bare Mo(110), reaction MoOCl4 → MoOCl3* + Cl* at a full inhibitor layer of pyridine (bound by pyridine → C5H4N* + ½ H2; 4.6 per nm²), less one molecule per cell,, 1.54 nm² cell, gas at 10 Pa | transition-state theory on optB88-vdW//r2SCAN+rVV10 (remark: not checked against measurements; from a constrained structure, not a true saddle; the inhibitors move aside, over an unknown barrier; with estimated vibrations) | log10(r_net / s⁻¹) per site at 250 °C, competing reactions neglected 4.2 | log10(r_net / s⁻¹) per site at 400 °C, competing reactions neglected 4.1 | log10(r_net / s⁻¹) per site at 550 °C, competing reactions neglected 4.1
a-InGaZnO₄ (6.9 OH/nm²), reaction O-[C3H9Si]* + Ru(EtCp)2 → O-Ru(EtCp)* + [C3H9Si]EtCp (Ru(EtCp)2 = bis(ethylcyclopentadienyl)ruthenium) at a full inhibitor layer of (dimethylamino)trimethylsilane (bound by SiMe3(NMe2) + H* → SiC3H9* + C2H7N; 3.4 per nm²), 1.16 nm² periodic slab, gas held at 10 Pa | transition-state theory on HSE06-D3(BJ)//r2SCAN+rVV10 (remark: not checked against measurements; crowded by its periodic images; from a constrained structure, not a true saddle; one patch of a glass that a learned potential made; the final products' energy is unknown; the slab has a lower form; with estimated vibrations) | log10(r_net / s⁻¹) per site at 150 °C, competing reactions neglected -72.6 | log10(r_net / s⁻¹) per site at 250 °C, competing reactions neglected -59.0 | log10(r_net / s⁻¹) per site at 350 °C, competing reactions neglected -49.8
a-SiO₂ (4.1 OH/nm²), reaction [C2H2O2]H* + RuO4 → [C2H2O2]ORuO2(OH)* at a full inhibitor layer of acetic acid (bound by AcOH + OH* → C2H3O2* + H2O; 3.4 per nm²), less one molecule per cell,, 1.45 nm² periodic slab, gas held at 10 Pa | transition-state theory on r2SCAN+rVV10 (remark: not checked against measurements; one patch of a glass that a learned potential made; the slab has a lower form; with estimated vibrations) | log10(r_net / s⁻¹) per site at 150 °C, competing reactions neglected -9.0 | log10(r_net / s⁻¹) per site at 250 °C, competing reactions neglected -7.4 | log10(r_net / s⁻¹) per site at 350 °C, competing reactions neglected -6.2
clean W(110), reaction HfCp(NMe2)3 → C11H22HfN3* + H* (by C-H scission; HfCp(NMe2)3 = (cyclopentadienyl)tris(dimethylamido)hafnium) at a full inhibitor layer of butylamine (bound by BuNH2 → C4H10N* + ½ H2; 6.1 per nm²), less one molecule per cell,, 1.48 nm² periodic slab, gas held at 10 Pa | transition-state theory on r2SCAN+rVV10 (remark: not checked against measurements; from a constrained structure, not a true saddle; the final products' energy is unknown; the inhibitors move aside, over an unknown barrier; with estimated vibrations) | log10(r_net / s⁻¹) per site at 150 °C, competing reactions neglected -62.6 | log10(r_net / s⁻¹) per site at 250 °C, competing reactions neglected -52.0 | log10(r_net / s⁻¹) per site at 350 °C, competing reactions neglected -44.8